First-principles data

* lithium gold sulfide LiAu₃S₂ (space group Pccm): r2SCAN+rVV10 mass density 8.76 g/cm^3, energy of cohesion 3.62 eV/atom
* BaSrMo2O6 (space group P4/mmm): r2SCAN mass density 6.56 g/cm^3, energy relative to competing phases -1 meV/atom, energy of cohesion 5.85 eV/atom, D(E_F) 0.29 per eV per atom
* AlLiSiO₄ (space group I-4): r2SCAN+D4 mass density 2.63 g/cm^3, energy relative to competing phases 50 meV/atom; vs experiment: AlLiSiO4 (low eucryptite, trigonal): density = 2.67 g/cm³ (293 K)
* GdCd₄O₁₀B₃ (space group Cm): PBE mass density 5.92 g/cm^3, energy relative to competing phases 5 meV/atom, energy of cohesion 5.15 eV/atom
* tantalum ruthenium carbide Ta₄RuC₃ (space group R-3m): PBE mass density 14.17 g/cm^3, energy relative to competing phases 53 meV/atom, energy of cohesion 8.37 eV/atom, D(E_F) 0.47 per eV per atom
* rubidium niobium vanadium oxide Rb₅Nb₄VO₁₅ (space group P1): r2SCAN mass density 4.54 g/cm^3, energy relative to competing phases 36 meV/atom, energy of cohesion 5.73 eV/atom
* CsCrF5 (space group Pnma): r2SCAN+rVV10 mass density 4.07 g/cm^3, energy relative to competing phases -36 meV/atom, energy of cohesion 4.28 eV/atom
* CoNbTe2 (space group Cmce): r2SCAN mass density 7.08 g/cm^3, energy relative to competing phases 36 meV/atom, energy of cohesion 4.30 eV/atom, D(E_F) 0.49 per eV per atom